First-principles data

| crystal | space group | case | experiment | theory | remark | result |
|---|---|---|---|---|---|---|
| Cu$_{2}$GaInO$_{4}$ | P$\bar{3}$m1 | - | - | SevenNet-l3i5 (machine-learned potential) | without LO-TO splitting | ω$_{max}$(Γ) 692 cm^-1 |
| CTe2 | Pbcn | at 0.5 GPa | - | PET-MAD-S 1.6+D3(BJ) (machine-learned potential) | doubtful: it relaxed to a cell whose proportions differ from the given one's by over 8% | average volume per atom 30 Å^3/atom |
| YZnSn | P63/mmc | - | - | r2SCAN meta-GGA | - | average volume per atom 23 Å^3/atom |
| TiRhCu$_{2}$ | I4/mmm | [100] axis strained uniaxially by -3% | - | BLYP | - | average volume per atom 14 Å^3/atom |
| CoRu$_{2}$Fe | P4/mmm | - | - | DFT-LDA | - | electronic density of states near the Fermi level (within about 0.2 eV) 1.263 states/eV per atom; ⟨v$_{F}$⟩ 3.881 10⁵ m/s; maximum spin magnetic moment on a single atom 0.172 μB |
| Mo$_{3}$PtS$_{4}$Te$_{4}$ | P2/m | - | - | HSE06 hybrid DFT | - | calculated bandgap 0.0 eV |
| Zr$_{5}$Au$_{4}$Co | P4/mmm | - | - | DFT (PBEsol) | - | theoretical density 11.82 g/cm^3; ⟨d$_{NN}$⟩ 2.884 Å; unit-cell parameter a 3.076 Å; unit cell dimension c 19.34 Å; mean radius of the first coordination shell around the gold site 3.062 Å |
| NbPt$_{2}$S$_{4}$Se$_{2}$ | C2/m | external pressure of 4.5 GPa | - | r2SCAN+D3(BJ) | - | longest Pt bond length in the first coordination shell 2.533 Å; change in cell volume -8.384 % |
| SeTe | C2/m | +1% biaxial strain in the (001) plane | - | MN12-SX | - | electronic density of states near the Fermi level (within about 0.2 eV) 0.230 states/eV per atom; ⟨v$_{F}$⟩ 8.756 10⁵ m/s |
| SrSn$_{2}$Se$_{3}$ | Immm | [010] axis strained uniaxially by +2.4% | - | DFT (PBEsol) | - | strain-induced change in total energy 5.602 meV atom⁻¹; uniaxial tensile stress (negative in compression) 2.696 GPa |
| UCoGe | P6$_{3}$/mmc | - | - | r2SCAN meta-GGA | doubtful | average volume per atom 17 Å^3/atom |
| MnPt9Au2 | P4/mmm | - | - | OFR2 | - | magnetic moment 0.4 Bohr magnetons per atom |
| MnNi$_{6}$Hg | P$\bar{6}$m2 | - | - | PBEsol+DMFT | - | max. long-lived d moment (PM state) 3.712 μB; largest instantaneous d-shell magnetic moment 3.836 μB |
| Ba4Hf3O10 | I4/mmm | -3% uniaxial strain along [001], other dimensions held | - | HSE06 hybrid DFT | - | calculated bandgap 5.1 eV |
| Na$_{2}$AlH$_{5}$ | P4/mmm | +3.6% biaxial strain parallel to (110) | - | r2SCAN meta-GGA | - | directional harmonic mean hole mass ⟨1/m$_{h}$*⟩⁻¹ 0.955 m_e; median energy of optical transitions 7.477 eV; strain-induced change in total energy 4.759 meV atom⁻¹; average in-plane normal stress (+ tensile, − compressive) 1.789 GPa |
| CdS | P3m1 | - | CdS (P63mc): density = 4.9 g/cm³ | r2SCAN meta-GGA | - | theoretical density 4.724 g/cm^3; ⟨d$_{NN}$⟩ 2.545 Å; unit-cell parameter a 4.160 Å; unit cell dimension c 27.11 Å; mean bond length between the Cd site and its 4 nearest neighbours 2.545 Å |
| WBO$_{4}$ | I$\bar{4}$ | - | - | WC | - | formation energy from the elements -1.9 eV per atom |
| CO2 | C2/c | at 6 GPa | - | r2SCAN+D3(BJ) | - | change in cell volume -26.17 % |
| BaPbTi2O6 | Amm2 | - | - | revTPSS | - | average volume per atom 13 Å^3/atom |
| Zr$_{2}$TaC$_{2}$ | C2/c | - | - | WC | doubtful: it includes the strain energy of another functional's geometry | formation energy from the elements -0.8 eV per atom |
| TiTa2Fe3 | P4/mmm | - | - | MACE-MPA-0 (machine-learned potential) | - | formation energy from the elements -0.2 eV per atom |
| orthorhombic SiS$_{2}$ | - | [001] axis strained uniaxially by +2% | - | HSE06+D3 | - | calculated bandgap 4.1 eV |
| GeBi$_{2}$Sb$_{2}$Se$_{7}$ | P$\bar{3}$m1 | - | - | evGW0@r2SCAN | - | calculated minimum direct band gap 0.451 eV |
| CrMnNi$_{6}$ | P4/mmm | - | - | PET-OMat-S (machine-learned potential) | - | formation energy from the elements -0.1 eV per atom |
| PbTe2 | I4/mcm | - | - | r2SCAN-L | - | electronic density of states near the Fermi level (within about 0.2 eV) 0.065 states/eV per atom |
| YCo$_{2}$P$_{2}$ | I4/mmm | - | - | r2SCAN meta-GGA | - | magnetic moment 0.3 Bohr magnetons per atom |
| Ag$_{6}$CdIn | P4/mmm | - | - | PET-OMat-S (machine-learned potential) | - | elastic constant C$_{44}$ 37.27 GPa; Voigt-Reuss-Hill Poisson ratio ν$_{VRH}$ 0.390 |
| Ta$_{3}$NbAl$_{12}$ | Im$\bar{3}$m | - | - | WC | - | electronic density of states near the Fermi level (within about 0.4 eV) 0.552 states/eV per atom |
| MgHg$_{4}$Zn$_{3}$S$_{8}$ | P3m1 | - | - | PET-MAD-S 1.6 (machine-learned potential) | - | incompressibility 61 GPa |
| HoY$_{2}$O$_{4}$I | P4/mmm | - | - | MACE-MPA-0 (machine-learned potential) | - | average volume per atom 18 Å^3/atom |
| Sm$_{2}$NiSnO$_{6}$ | P4/mmm | - | - | PET-OMat-S (machine-learned potential) | - | lowest zone-centre optic mode frequency (negative when imaginary) -169.1 cm^-1 |
| Mg2Mo4NiRh5 | I4/mmm | +2% biaxial strain in the (001) plane | - | GAM | - | electronic density of states near the Fermi level (within about 0.4 eV) 0.781 states/eV per atom |